Computed values

the Al2 B1 In1 P4 (11-20) surface (P3m1) (thickness t = 7.5 Å) was studied in GGA-PBEsol, where its surface formation energy equals 0.45 J m-2.

The (010) surface of AgTlTe (Pnma) (4.8 Å film) was studied in r²SCAN, where its surface formation energy equals 0.26 J m-2.

Within r²SCAN, a (100)-oriented surface of RhCuAl<sub>4</sub> intermetallic (I422) (thickness t = 6.0 Å) (remark: doubtful: it includes the strain energy of another functional's geometry) is found to have a surface formation energy of 1.62 J m-2.

the Ge1 Si1 W1 (100) surface (I4mm) (thickness t = 4.9 Å) was studied in WC (remark: doubtful: it includes the strain energy of another functional's geometry), where its surface formation energy equals 2.37 J m-2.

A (100)-oriented surface of LaTe<sub>2</sub> (lanthanum telluride) (Pma2) (thickness t = 20.3 Å) was studied in MS2 (remark: doubtful: it includes the strain energy of another functional's geometry), where its surface formation energy equals 0.66 J m-2.

Within PBE+D3(BJ), the Br1 K1 O3 (11-20) surface (R3m) (thickness t = 9.1 Å) (remark: doubtful: it includes the strain energy of another functional's geometry) is found to have a surface formation energy of 0.26 J m-2.

The (001) surface of NaBiF6 (Fm-3m) (8.6 Å film) was studied in GGA-PBEsol, where its surface formation energy equals 0.07 J m-2.

The (11-20) surface of MgZnO2 (P3m1) (9.8 Å film) was studied in revPBE (remark: doubtful: it includes the strain energy of another functional's geometry), where its surface formation energy equals 1.18 J m-2.